Simulation summary

formula  space group  method  average volume per atom [Å^3/atom]
TiSrTlBr6  Cc, no. 9  r2SCAN+U+rVV10  30.5
PaYSr2P4  P2/m, no. 10  r2SCAN+rVV10  25.6